First-principles data

[r²SCAN+D3(BJ)-ATM] CaS3 (space group Aea2), under biaxial strain of -1.5% in the (001) plane: lowest zone-center optical phonon frequency (negative if imaginary) = 28.33 cm^-1
[DFT-HSE06] Li2HgGeS2Te2 (space group C2): formation enthalpy = -0.68 eV/atom
[DFT-HSE06] RbNaPtC2 (space group P3m1): calculated E_g (direct) = 1.320 eV
[DFT-r2SCAN] CdAl4As4Te (space group R3m): calculated band gap E_g = 1.11 eV
[MACE-MPA-0 (machine-learned potential)] TaMo6 (space group R-3m), -1% biaxial strain in the (0001) plane (remark: without LO-TO splitting): maximum zone-center phonon frequency (no LO-TO splitting) = 228 cm^-1
[GAM] chalcopyrite MgGeP2: calculated E_g (direct) = 2.028 eV [experiment: MgGeP2 (sphalerite, F-43m): band gap 2.0 eV]
[PET-MAD-S 1.6 (machine-learned potential)] Ni3AgAu2In6 (space group R-3) (remark: without LO-TO splitting): maximum zone-center phonon frequency (no LO-TO splitting) = 220 cm^-1
[DFT-HSE06] PdNiSi4 (space group R-3m): average DOS within approximately ±0.2 eV of the Fermi level = 0.258 states/eV per atom
[N12] ordered MgSnSe1.5Te0.5 (space group Cm), under biaxial strain of -3% in the (100) plane (remark: doubtful): average ε_∞ = 17.64, directionally averaged long-wavelength refractive index = 4.200
[M08-HX] Sc2S2Te (space group Immm), under biaxial strain of +4.5% in the (100) plane: calculated band gap E_g = 3.71 eV
[DFT-PBEsol] Hf2Ge (space group I4/mcm): lowest zone-center optical phonon frequency (negative if imaginary) = 94.67 cm^-1
[DFT-HSE06] Al3P2Sb (space group I-4m2), -1% uniaxial deformation along [001]: calculated band gap E_g = 1.63 eV